Computed values

transition-state theory on RPBE//r2SCAN+rVV10 predicts that the etch step *RhF2 + *F → RhF3(g) (the Rh is an adatom, and takes F from the terrace) on Rh(111) with 1.0×10¹⁴ cm⁻² F adsorbed on the terrace (0.99 nm² cell) (remark: not checked against measurements; a higher saddle may lie on the way; its electronic state is in doubt; r2SCAN+rVV10's magnetism here may be an artefact; the products lie above the transition state) has a log10 of the rate constant for crossing the barrier (in s⁻¹) at 25 °C of 6.3, a log10 of the rate constant for crossing the barrier (in s⁻¹) at 250 °C of 9.2 and a log10 of the rate constant for crossing the barrier (in s⁻¹) at 600 °C of 10.8. transition-state theory on rev-vdW-DF2//r2SCAN+rVV10 gives the reaction O-H* + W(NtBu)2(NMe2)2 → O-W(NtBu)2(NMe2)* + HNMe2 (first ligand exchange) on hydroxylated α-cristobalite SiO$_{2}$(101) with 4.9 single silanols per nm² (1.63 nm² cell) (remark: r2SCAN+rVV10 missed its lab check on barriers) a log10 of the rate coefficient in s⁻¹ for crossing the barrier out of the adsorbed state at 100 °C of 11.9. transition-state theory on RPBE//r2SCAN+rVV10 gives the ligand transfer O* + NbF5 → O-NbF4* + F*, which hands F to a top Hf atom (originally bonded to 6 O) on m-HfO$_{2}$($\bar{1}$11), clean surface (1.31 nm² cell) (remark: not checked against measurements; a higher saddle may lie on the way) a log10 of the unimolecular rate constant in s⁻¹ at 150 °C, adsorbed state to transition state of 7.0, a log10 of the unimolecular rate constant in s⁻¹ at 250 °C, adsorbed state to transition state of 8.0 and a log10 of the unimolecular rate constant in s⁻¹ at 350 °C, adsorbed state to transition state of 8.7. transition-state theory on ωB97M-V//r2SCAN+rVV10 with a CCSD(T) cluster correction gives the etch step (*Si)Ge(OH)3 + HF(g) + H2O(g) → *SiH + GeF(OH)3(g) + H2O(g) (HF breaking the last Ge-Si back bond, with H2O as the proton's relay) on Si(111) with every top Si atom bearing a single H (1.15 nm² cell) (remark: r2SCAN+rVV10 missed its lab check on barriers) a log10 of the unimolecular rate constant in s⁻¹ at 25 °C, adsorbed state to transition state of -32.3, a log10 of the unimolecular rate constant in s⁻¹ at 250 °C, adsorbed state to transition state of -13.5 and a log10 of the unimolecular rate constant in s⁻¹ at 600 °C, adsorbed state to transition state of -3.4. transition-state theory on HSE06-D3(BJ)//r2SCAN+rVV10 gives the reaction HfCl4 → HfCl3* + Cl* (dissociative adsorption) on bare Al$_{2}$O$_{3}$(0001) (α phase) (1.37 nm² cell) (remark: r2SCAN+rVV10 missed its lab check on barriers) a log10 of the rate coefficient in s⁻¹ for crossing the barrier out of the adsorbed state at 100 °C of 8.5, a log10 of the rate coefficient in s⁻¹ for crossing the barrier out of the adsorbed state at 200 °C of 9.4, a log10 of the rate coefficient in s⁻¹ for crossing the barrier out of the adsorbed state at 300 °C of 10.0 and a log10 of the rate coefficient in s⁻¹ for crossing the barrier out of the adsorbed state at 400 °C of 10.5. transition-state theory on rev-vdW-DF2//r2SCAN+rVV10 gives the reaction CH3* + H* → CH4(g) (recombinative desorption) at two neighbouring atoms of a step's edge (Ge-CH3 and Ge-H) on otherwise H-saturated Si(001)(2×1) containing SB steps without rebonding (4.73 nm² cell) (remark: r2SCAN+rVV10 missed its lab check on barriers; a spin crossing wasn't calculated; a state with two lone dangling bonds may have a lower, spin-polarized form) a log10 of the rate constant in s⁻¹ at 400 °C of -3.4, a log10 of the rate constant in s⁻¹ at 600 °C of 0.4, a log10 of the rate constant in s⁻¹ at 800 °C of 2.7 and a log10 of the rate constant in s⁻¹ at 1000 °C of 4.4. transition-state theory on rev-vdW-DF2//r2SCAN+rVV10 predicts that the reaction BH2* → BH* + H* (decomposition of an adsorbed fragment; the group's H moves to a surface Si atom that is three or more bonds from its site, and its B atom bonds to a surface Si atom that is two bonds from its site) at the two atoms of one dimer (Si-BH2 and Si-H) on Si(001)-2×1 surface with a single subsurface P atom beneath the reactive site, otherwise clean (2.36 nm² cell) (remark: r2SCAN+rVV10 missed its lab check on barriers; its electronic state is in doubt; the surface rearranged as it relaxed) has a log10 of the rate constant in s⁻¹ at 400 °C of 4.8, a log10 of the rate constant in s⁻¹ at 600 °C of 6.7, a log10 of the rate constant in s⁻¹ at 800 °C of 7.9 and a log10 of the rate constant in s⁻¹ at 1000 °C of 8.7. transition-state theory on ωB97M-V//r2SCAN+rVV10 predicts that the reaction CH3* → CH2* + H* (decomposition of an adsorbed fragment; the group's H moves to a surface C atom that is two bonds from its site) at two neighbouring top atoms (C-CH3 and bare C) on otherwise H-covered 4H-SiC(000-1) (0.98 nm² cell) (remark: r2SCAN+rVV10 missed its lab check on barriers) has a log10 of the rate constant in s⁻¹ at 1100 °C of 8.0, a log10 of the rate constant in s⁻¹ at 1350 °C of 8.8 and a log10 of the rate constant in s⁻¹ at 1600 °C of 9.4. transition-state theory on RPBE//r2SCAN+rVV10 predicts that the reaction 2 N (adatoms) → N2(g) (desorption of a group V dimer) at two adatoms in neighbouring hollows (bare N and bare N) on clean InN(0001) with N adatoms (not counting the cost of moving one adatom there from the 2×2 pattern, 1.30 nm² cell) (remark: not checked against measurements; a spin crossing wasn't calculated) has a log10 of the rate constant in s⁻¹ at 400 °C of 1.0, a log10 of the rate constant in s⁻¹ at 550 °C of 3.3 and a log10 of the rate constant in s⁻¹ at 700 °C of 5.0. transition-state theory on HSE06-D3(BJ)//r2SCAN+rVV10 with a CCSD(T) cluster correction gives the etch step (*N)2(*NH)Si(OCH3) + HF(g) + H2O(g) → (*N)2SiF(OCH3)···*NH2 + H2O(g) (HF adding across the Si-N back bond (to *NH), with H2O as the proton's relay) on β-Si$_{3}$N$_{4}$(0001) with NH$_{2}$ and NH coverages of 6.0 and 6.0 nm⁻² (1.50 nm² cell) (remark: r2SCAN+rVV10 missed its lab check on barriers; the products lie above the transition state) a common logarithm of the rate coefficient in s⁻¹ for crossing the barrier from the adsorbed state at 25 °C of -9.4, a common logarithm of the rate coefficient in s⁻¹ for crossing the barrier from the adsorbed state at 250 °C of -0.2 and a common logarithm of the rate coefficient in s⁻¹ for crossing the barrier from the adsorbed state at 600 °C of 4.7. transition-state theory on ωB97M-V//r2SCAN+rVV10 predicts that the ligand transfer F* + AlCl(CH3)2 → Cl* + AlF(CH3)2, which hands Cl to a top Ca atom (originally bonded to 7 F) on CaF2(111) (1.52 nm² cell) (remark: r2SCAN+rVV10 missed its lab check on barriers; a higher saddle may lie on the way; a lower path may exist; the products lie above the transition state) has a log10 of the unimolecular rate constant in s⁻¹ at 150 °C, adsorbed state to transition state of 1.8, a log10 of the unimolecular rate constant in s⁻¹ at 250 °C, adsorbed state to transition state of 3.9 and a log10 of the unimolecular rate constant in s⁻¹ at 350 °C, adsorbed state to transition state of 5.3. transition-state theory on r2SCAN+rVV10 predicts that the reaction O-H* + Hf(NEtMe)4 → O-Hf(NEtMe)3* + HNEtMe (first ligand exchange) on hexagonal La$_{2}$O$_{3}$(0001) hydroxylated to 10.0 OH/nm² (1.20 nm² cell) (remark: this method missed its lab check on barriers; crowded by its periodic images) has a log10 of the rate coefficient in s⁻¹ for crossing the barrier out of the adsorbed state at 100 °C of 10.3, a log10 of the rate coefficient in s⁻¹ for crossing the barrier out of the adsorbed state at 200 °C of 10.8, a log10 of the rate coefficient in s⁻¹ for crossing the barrier out of the adsorbed state at 300 °C of 11.2 and a log10 of the rate coefficient in s⁻¹ for crossing the barrier out of the adsorbed state at 400 °C of 11.4.